HSE06 ΔSCF on r²SCAN geometries run on diamond cubic silicon (Fd3̄m), C–Bi defect pair (C_{Si}–Bi_{Si}), charge +1, atom: Bi with 1 C at 2.40 Å and 3 Si at 2.66 Å, part of the defect (remark: such values missed their lab check, which had only other elements; one k-point can split like atoms by about 0.3 eV; the frozen core may make Bi's shifts too large) finished: Bi 4f BE shift referenced to the bismuth-on-silicon defect with charge +1 = 0.29 eV